Calculated properties

Mo₂S₆Sn [P3m1, no. 156] by r²SCAN+D3(BJ) → lattice constant a 3.309 Å, lattice constant c 18.37 Å
LiNbO3-type O₃SnZn [R3c, no. 161], ruthenium on the zinc site (RuZn), on 1 of 8 sublattice sites by r2SCAN → lattice constant a 5.287 Å, lattice constant c 14.00 Å, mean distance from the doped site to its 3 nearest neighbours 2.125 Å, change in volume per atom 0.516 %
CPuRu₃ [Pm-3m, no. 221], hafnium on the plutonium site (HfPu), doped with 25% hafnium by PBEsol (remark: doubtful) → lattice constant a 4.091 Å, change in volume per atom -1.159 %
MnNb₂Pd₉ [P4/mmm, no. 123] by r2SCAN → lattice constant a 3.928 Å, lattice constant c 11.81 Å
B₅N₄P [I-4, no. 82], sulfur on the nitrogen site (SN), on 1 of 16 sublattice sites by r2SCAN → lattice constant a 6.120 Å, lattice constant c 3.863 Å, mean distance from the doped site to its 4 nearest neighbours 1.874 Å, change in volume per atom 3.544 %
Sc4Ir7Ge6 [Im-3m], Ga substituting for Ge, 1 in 12 by r2SCAN → lattice constant a 8.146 Å, mean distance from the doped site to its 5 nearest neighbours 2.579 Å, change in volume per atom -0.003 %
CaO₅V₂ [Pmmn, no. 59], iron on the calcium site (Fe_Ca), on 1 of 4 sublattice sites by HSE06 (remark: not the ground state) → lattice constant a 3.552 Å, lattice constant b 11.35 Å, lattice constant c 5.013 Å, mean distance from the doped site to its 8 nearest neighbours 2.445 Å, change in volume per atom -0.538 %
InGa4P4As [Imm2] by r2SCAN → lattice constant a 3.941 Å, lattice constant b 3.941 Å, lattice constant c 28.04 Å